Calculated properties

A thin (110)-oriented layer of Ca<sub>2</sub>SrF<sub>6</sub> (around 10 Å thick, {111} surface in the parent cubic setting) was studied in PBE0@PBE, where its calculated smallest direct gap equals 9.287 eV.